Simulation summary

formula & space group & system & theory & remark & result \\
\hline
Cu(111) without adsorbates & - & one impact of a neutral 75 eV Ar atom, incidence: normal, aim offset: 0.1 Å from center of widest top-layer gap, impact parameters: 1.36 Å (Cu, top) and 1.47 Å (Cu, top), slab: 0 K, depth origin: highest host atom (negative = above) & r²SCAN molecular dynamics & one trajectory, not a mean & kinetic energy of the projectile (at 22.7 fs) 40.63 eV; kinetic energy of the projectile (at 27.3 fs) 41.30 eV; kinetic energy of the projectile (at 48.4 fs) 2.59 eV; kinetic energy of the projectile (at 137.6 fs) 1.36 eV; kinetic energy of the projectile (at 243 fs) 3.57 eV; kinetic energy of the projectile (at 303.9 fs) 3.84 eV \\
reaction Ir(MeCp)(cod)* → Ir(cod)* + (MeCp)* on Ir(211) precovered with 5.5 H per nm² & - & 1.82 nm² cell, cod: 1,5-cyclooctadiene & optB88-vdW//rev-vdW-DF2 & the same calculation in rev-vdW-DF2 missed its lab check on clean surfaces' barriers; any barrier to entering the layer is left out & energy of the transition state relative to the gas-phase reactant -3.01 eV \\
fluorinated (-111) surface of monoclinic HfO2 with 18.3 F atoms per nm² & - & ligand transfer F* + TiCl4 → Cl* + TiFCl3, which hands Cl to a top Hf atom (originally bonded to 5 F and 3 O), lateral cell area of 1.31 nm² & RPBE//r²SCAN+rVV10 & not checked against measurements; the ligand ends on another atom; the starting site has a lower form; the surface is metastable, as it has a lower form & reaction energy (from the most strongly bound state found to the separated products) -0.48 eV \\
reaction in water of the H2F3⁻ anion with the silicon nitride model compound Si(NHSiH3)(NH2)2-NHSiH3 to break the Si–N bond & - & 3 extra explicit H2O, [etchant] = 1 M, associative pathway & LC-ωPBE-D3(BJ)/SMD//B3LYP-D4 & this method missed its lab check & Gibbs energy of the third intermediate relative to the separated reactants (adduct, 25 °C) -63.1 kJ/mol; Gibbs energy of the fourth intermediate relative to the separated reactants (adduct, 25 °C) -35.3 kJ/mol; Gibbs energy of the fifth transition state relative to the separated reactants (H transfer, 25 °C) -30.9 kJ/mol; Gibbs energy of the fifth intermediate relative to the separated reactants (adduct, 25 °C) -36.4 kJ/mol; Gibbs energy of the sixth transition state relative to the separated reactants (Si-N breaks, 25 °C) -24.4 kJ/mol; Gibbs energy of the product complex relative to the separated reactants (25 °C) -73.2 kJ/mol \\
reaction Rh(EtCp)(chd)* → Rh(EtCp)* + chd* on Rh(211) precovered with 7.9 NH per nm² & - & 1.78 nm² cell, chd: 1,3-cyclohexadiene & rev-vdW-DF2 & this method missed its lab check on clean surfaces' barriers; any barrier to entering the layer is left out & energy of the transition state relative to the gas-phase reactant 0.02 eV \\
diamond cubic Si & Fd-3m & As on Si's site next to interstitial Si, net spin 1 μB at charge 0 and 0 μB at charge -1 & r2SCAN meta-GGA & it has rearranged away from the named sites; such values missed their lab check & relaxation energy (charge 0, from the geometry of charge -1) 0.10 eV; relaxation energy (charge -1, from the geometry of charge 0) 0.11 eV \\
hydrogen-passivated Ge(100)-2×1 surface with one hydrogen atom on each dimer atom & - & etch step (*Ge)2GeH2 → the surface without it + GeH2(g) (GeH2 leaving; once the site has reacted with 1 H2), periodic slab with a lateral area of 1.28 nm² & HSE06-D3(BJ)//r²SCAN+rVV10 with a ωB97M-V cluster correction & r2SCAN+rVV10 missed its lab check on desorption & reaction energy (to the separated products) 4.14 eV \\
uncoated GaN(10-10) substrate & - & ordered monolayer of the sulfonic acid C8H18O3S (R-SO3H → RSO3* + H*, R = octyl, H* on a surface anion), 2-molecule cell, 4.06 molecules/nm² & rev-vdW-DF2 & this kind of calculation missed its lab check; such tilts were far too large & mean tilt of the tails from the surface normal 43 degrees \\
(0001) surface of AlN, three quarters of its topmost aluminum atoms capped by OH and the remainder by H2O, following adsorption of 8.0 HCl per square nanometer & - & removal of one surface atom as AlCl3(g), lateral cell area of 1.00 nm² & RPBE//r²SCAN+rVV10 & not checked against measurements; a rebuilt layer, which a real surface needn't reach; an upper bound; the polar slab has an unscreened field; the starting surface has a lower form & removal energy (at the easiest site found, with any ligands taken from the surface) 0.80 eV \\
the reaction Al(CH3)2Cl* → Al(CH3)2* + Cl* on Al-terminated RuAl(100) precovered with 6.5 CH3 per nm² & - & 1.07 nm² cell & r²SCAN+rVV10//rev-vdW-DF2 & the same calculation in rev-vdW-DF2 missed its lab check on clean surfaces' barriers; the saddle has no imaginary mode on a rigid slab; the layer rearranges into a higher form than its reference, and a lower one may exist & energy of the transition state relative to the gas-phase reactant 0.35 eV \\
baddeleyite (ZrO2) & - & complex of N substituting for O and Ge substituting for Zr, defect charge 0, S = 1/2, O position (3 × Zr, d_avg = 2.09 Å), ~C1 point symmetry & PBEsol on HSE06 geometries & this charge is never the stable one & net spin on all the Ge atoms -0.01 electrons; net spin on all the N atoms 0.83 electrons; net spin on all the O atoms 0.19 electrons; net spin on all the Zr atoms -0.01 electrons \\
an O vacancy near the interface of Al2O3/SiO2 on Si(001) & - & 2.6 Å into the amorphous SiO2 from interface 4, the lower (001) face of Si against SiO2, at a site bonded to 2 Si & HSE06 hybrid DFT & one site in one model; shallow levels aren't counted & stable charge across the gap of Si 0.00 e \\
hydroxylated (0001) slab of hexagonal La2O3 (OH coverage: 10.0 nm⁻²) & - & surface O atom (bonded to 3 La, and to W of the adsorbate; 0.7 Å below the adsorbate-free surface's top heavy atom) beside the adsorbed product of the step O-H* + WF6 → O-WF5* + HF, 0.83 nm⁻² coverage & r²SCAN on r²SCAN+rVV10 geometries & one of several forms of this termination; the surface is metastable, as it has a lower form; the product may have lower forms; a little less sure, as it converged slowly & Bader charge of O (with the core hole, counting its charge) -0.73 e \\
HfZrO4 & Pc & Mg on Hf's site next to W on Hf's site, polar orthorhombic phase, Hf and Zr in alternate (001) planes, charge -1, spin 1/2, about C1 symmetry, nucleus: Mg with 6 O at 2.07 to 2.26 Å, part of the defect, 3.64 Å from the atom with the most spin & r²SCAN on HSE06 geometries & the isotropic part lacks core polarization & isotropic ²⁵Mg hyperfine coupling a 0.00 MHz; axial ²⁵Mg hyperfine coupling b (A∥ = a + 2b) -0.09 MHz \\
α-cristobalite SiO2(101) with 4.9 single silanols per nm² & - & reaction Ge-O-H* + SiCl4 → Ge-O-SiCl3* + HCl (next cycle's ligand exchange; following O-H* + GeCl4 → O-GeCl3* + HCl and then O-GeCl3* + H2O → O-GeCl2(OH)* + HCl and then O-GeCl2(OH)* + H2O → O-GeCl(OH)2* + HCl and then O-GeCl(OH)2* + H2O → O-Ge(OH)3* + HCl; the grafted Ge is bonded to one O of the surface), 1.63 nm² cell & transition-state theory on HSE06-D3(BJ)//r²SCAN+rVV10 with a CCSD(T) cluster correction & r2SCAN+rVV10 missed its lab check on barriers; a lower path may exist & log10 of the rate of crossing the barrier in s⁻¹ (from the gas at 1 Torr, per free site, 100 °C) -5.2; log10 of the rate of crossing the barrier in s⁻¹ (from the gas at 1 Torr, per free site, 200 °C) -3.9; log10 of the rate of crossing the barrier in s⁻¹ (from the gas at 1 Torr, per free site, 300 °C) -2.9; log10 of the rate of crossing the barrier in s⁻¹ (from the gas at 1 Torr, per free site, 400 °C) -2.3; log10 of the rate constant of crossing the barrier in s⁻¹ (from the adsorbed state, 100 °C) 0.0; log10 of the rate constant of crossing the barrier in s⁻¹ (from the adsorbed state, 200 °C) 2.5 \\
sinoite (Si2N2O) & - & complex of antisite N on the O sublattice and B substituting for Si, charge -1, spin 1/2, about C1 symmetry, nucleus: N with 1 B at 1.60 Å and 2 Si at 1.70 to 1.71 Å, 2.43 Å from the atom with the most spin & PBEsol on HSE06 geometries & - & isotropic ¹⁴N hyperfine coupling a 14.0 MHz; axial ¹⁴N hyperfine coupling b (A∥ = a + 2b) 4.30 MHz; quadrupole coupling eQVzz/h of ¹⁴N -1.88 MHz; net spin on the atom (in its Voronoi cell) 0.084 electrons \\